Simulation summary

Compound	Symmetry	System	Method	Remark	Result
diamond cubic Si	-	nearest-neighbor Fe(i)–In(Si) pair, charge +1, spin 2, about Cs symmetry, nucleus: Si with 4 Si at 2.35 to 2.40 Å and 1 Fe at 2.74 Å, 2.74 Å from the atom with the most spin, mean of 2 alike	DD-PBE0 on HSE06 geometries	-	spin density integrated over the atom's Voronoi cell 0.036 electrons
beta-Si3N4	-	nearest-neighbor Vac(N)–Si(N) pair, charge -1, spin 1/2, on the N site with 3 Si at a mean 1.74 Å and the N site with 3 Si at a mean 1.74 Å, about C1 symmetry, nucleus: Si with 2 N at 1.77 Å and 2 Si at 2.17 to 2.48 Å, 3.1 Å from the atom with the most spin	hybrid DFT (HSE06)	this charge is never the stable one	spin density integrated over the atom's Voronoi cell 0.072 electrons; integrated s spin density inside the atomic PAW sphere 0.017 electrons; p-orbital spin population in the atom's PAW sphere 0.011 electrons; d-orbital spin population in the atom's PAW sphere 0.007 electrons
4H-SiC	P63mc	B on Si's site next to interstitial H, 4H polytype, charge -1, spin 1/2, on the hexagonal site of Si, about C3v symmetry, nucleus: Si with 4 C at 1.88 to 1.91 Å, 3.09 Å from the atom with the most spin, mean of 6 alike	DD-PBE0 on HSE06 geometries	-	spin density integrated over the atom's Voronoi cell 0.019 electrons
m-HfO2	-	Ru(i) defect, charge +3, spin 1/2, about Ci symmetry, nucleus: Hf with 7 O at 2.03 to 2.22 Å, 3.83 Å from the atom with the most spin, mean of 2 alike	hybrid DFT (HSE06)	-	spin density integrated over the atom's Voronoi cell 0.003 electrons; d-orbital spin population in the atom's PAW sphere 0.003 electrons